DFT results

## NiAg2Al4 [I4mm]
EAM (force field) results
remark: doubtful: the cell is unstable against strain in DFT
bulk modulus: 98 GPa

## Pd4Cu3InSn [Cm]
PET-MAD-S 1.6 (machine-learned potential) results
bulk modulus: 126 GPa

## BaO8Sr3 [Pmm2, no. 25]
SevenNet-0 (machine-learned potential) results
bulk modulus: 54 GPa

## AlAu5Pd6 [Immm, no. 71]
MACE-MPA-0 (machine-learned potential) results
bulk modulus: 142 GPa

## CCoLa [P2_1/c, no. 14]
PBEsol results
bulk modulus: 129 GPa

## Hf2Si3Zr4 [Amm2, no. 38]
HSE06 results
bulk modulus: 140 GPa

## C4NbSiTa2 [P3m1, no. 156]
PET-MAD-S 1.6 (machine-learned potential) results
bulk modulus: 211 GPa

## LaSSe [Cm, no. 8]
MACE-MPA-0+D3(BJ) (machine-learned potential) results
bulk modulus: 53 GPa

## MnS2O6F2 [P-3]
MACE-MPA-0+D3(BJ) (machine-learned potential) results
bulk modulus: 15 GPa

## AlGa2N2P [Imm2, no. 44]
PBEsol results
bulk modulus: 140 GPa

## Co5CuTi6 [Immm, no. 71]
MACE-MPA-0 (machine-learned potential) results
bulk modulus: 156 GPa

## Cu5Ni3 [Cmmm, no. 65]
r2SCAN results
bulk modulus: 187 GPa

## Ga5N2PAs2 [R3m]
r2SCAN results
bulk modulus: 97 GPa

## BaBiPdSb [Cmcm, no. 63]
PET-OMat-S (machine-learned potential) results
bulk modulus: 49 GPa

## GeSi3Sn4 [P3m1, no. 156]
MACE-MPA-0 (machine-learned potential) results
bulk modulus: 56 GPa

## Ir5Ti6 [Cmmm, no. 65]
PBEsol results
bulk modulus: 215 GPa

## GeTe2Y3 [Immm, no. 71]
PET-OMat-S (machine-learned potential) results
bulk modulus: 59 GPa

## CdHgSe8Zn6 [Cm, no. 8]
MACE-MPA-0 (machine-learned potential) results
bulk modulus: 52 GPa

## CsGaO2 [C2/m, no. 12]
HSE06 results
bulk modulus: 111 GPa

## C2NZr3 [P-3m1, no. 164]
PBEsol results
bulk modulus: 246 GPa

## Cr3WZr2 [R-3m, no. 166]
PET-OMat-S (machine-learned potential) results
bulk modulus: 172 GPa

## CSi6Sn5 [C2, no. 5]
SevenNet-0 (machine-learned potential) results
bulk modulus: 63 GPa

## AgAl12Cu4IrPt2 [Cm, no. 8]
SevenNet-l3i5 (machine-learned potential) results
bulk modulus: 112 GPa

## Ca2MnO16Re3 [Cm, no. 8]
rVV10 results
bulk modulus: 24 GPa